{"compound": "trigonal Mn₆BGe₂", "space_group": "P31m", "system": "neutral Ge vacancy (V_Ge), pure-element reservoirs, 27-atom supercell", "method": "HSE06", "remark": "doubtful: it includes the strain energy of another functional's geometry", "defect formation energy [eV]": 1.19}
{"compound": "Ti3Ta2Ru4Co", "space_group": "P4mm", "system": "neutral Ti vacancy (next to 4 Co, 4 Ru, 1 Ta and 5 Ti), 40-atom cell, from the pure elements", "method": "PBEsol", "defect formation energy [eV]": 2.60}
{"compound": "rhombohedral Fe₃Ga₂", "space_group": "R-3m", "method": "LDA", "remark": "doubtful: it includes the strain energy of another functional's geometry", "energy of formation [eV/atom]": -0.14}
{"compound": "Zr5Ti3N4", "space_group": "Pmm2", "system": "neutral N vacancy (site 3 of 4), 36-atom cell, from the pure elements", "method": "HSE06", "remark": "doubtful: it includes the strain energy of another functional's geometry", "defect formation energy [eV]": 4.24}
{"compound": "rhombohedral As₂SSe₂", "space_group": "R-3m", "method": "PBEsol+D3(BJ)", "lowest optical phonon at the zone centre (negative if imaginary) [cm⁻¹]": 72.56}
{"compound": "tetragonal Ag₄TiSe₄", "space_group": "I-42m", "system": "In incorporated on the Ti sublattice (In_Ti), substitution level 1/4", "method": "r2SCAN", "lattice constant a [Å]": 6.209, "lattice constant c [Å]": 11.84, "mean distance from the doped site to its 4 nearest neighbours [Å]": 2.621, "change in volume per atom [%]": 1.816}
{"compound": "tetragonal RbK₂H₂F", "space_group": "I4/mmm", "system": "(001)-oriented surface, 8.4 Å thick film", "method": "PBEsol", "calculated smallest direct gap [eV]": 3.589}
{"compound": "GaAl2PSb2", "space_group": "P3m1", "method": "CAM-B3LYP", "calculated widest gap near the Fermi level [eV]": 3.408, "calculated gap between filled and empty levels [eV]": 3.408}
{"compound": "β-diniobium carbide", "method": "MVS", "density of states within about 0.4 eV of the Fermi level [states/eV per atom]": 0.446}
{"compound": "hexagonal ditungsten nitride", "space_group": "P6₃/mmc", "method": "HSE06", "density of states within about 0.4 eV of the Fermi level [states/eV per atom]": 0.397}
{"compound": "trigonal BaSrIr₂O₆", "space_group": "P3m1", "method": "BEEF-vdW", "density of states within about 0.4 eV of the Fermi level [states/eV per atom]": 0.488}
{"compound": "rhombohedral SrIr₂CuGa₄", "space_group": "R-3m", "system": "(11-20)-oriented surface, 4.2 Å thick film", "method": "r2SCAN", "mean distance to the nearest neighbour [Å]": 2.544, "distance between the film's outermost nuclei [Å]": 2.687, "shortest distance between two atoms [Å]": 2.411}
{"compound": "PbO2", "space_group": "Pnma", "system": "Y substituting for Pb, 1 in 8", "method": "HSE06", "remark": "doubtful: a missing or small moment may come from starting with too little spin, or none", "density of states within about 0.4 eV of the Fermi level [states/eV per atom]": 0.665}
{"compound": "tetragonal iron indium selenide", "space_group": "I-42m", "system": "(101)-oriented surface, 5.1 Å thick film", "method": "HSE06", "remark": "doubtful: this k-mesh is coarse for a metal", "ionization energy [eV]": 6.36}
{"compound": "AuGaBrI3", "space_group": "P1", "system": "sheet, 2 layers", "method": "HSE06+D3(BJ)", "remark": "doubtful", "electron affinity [eV]": 4.19}
{"compound": "orthorhombic LiSrBi", "space_group": "Pnma", "system": "(100)-oriented surface, 16.2 Å thick film", "method": "WC", "ionization energy [eV]": 3.57}
{"compound": "cubic ZrNi₂Sn", "space_group": "Fm-3m", "system": "(110)-oriented surface, 6.6 Å thick film", "method": "BEEF-vdW", "surface energy [J/m2]": 1.54}
{"compound": "orthorhombic Cd₂HgSe₂Te", "space_group": "Imm2", "system": "As incorporated on the Te sublattice (As_Te), substitution level 1/5", "method": "r2SCAN", "lattice constant a [Å]": 4.437, "lattice constant b [Å]": 4.361, "lattice constant c [Å]": 18.95, "mean distance from the doped site to its 4 nearest neighbours [Å]": 2.578, "change in volume per atom [%]": -1.595}
{"compound": "rhombohedral Ag₂Cu₃", "space_group": "R-3m", "system": "(10-11)-oriented surface, 9.4 Å thick film", "method": "r2SCAN", "mean distance to the nearest neighbour [Å]": 2.525, "distance between the film's outermost nuclei [Å]": 8.376, "shortest distance between two atoms [Å]": 2.426}
{"compound": "Ta4Nb4AsP7", "space_group": "Cm", "system": "Zr substituting for Ta (site 2 of 4), 1 in 8", "method": "r2SCAN-L", "density of states within about 0.4 eV of the Fermi level [states/eV per atom]": 0.342}
{"compound": "monoclinic Ag₂GeTe₃", "space_group": "Cc", "system": "(010)-oriented surface, 13.3 Å thick film", "method": "HSE06", "surface energy [J/m2]": 0.25}
{"compound": "tetragonal Ti₂NbSb", "space_group": "P4/mmm", "method": "HSE06", "calculated band gap [eV]": 0.00}
{"compound": "orthorhombic BaMg₂S₃", "space_group": "Immm", "method": "HSE06", "calculated widest gap near the Fermi level [eV]": 2.925, "calculated gap between filled and empty levels [eV]": 2.925}
{"compound": "orthorhombic SrEuAg₂Cu₂Ge₄", "space_group": "C222", "method": "rev-vdW-DF2+U", "density of states within about 0.4 eV of the Fermi level [states/eV per atom]": 0.343, "spin polarisation near the Fermi level [%]": 2.76, "largest spin moment on one atom [μB]": 6.710}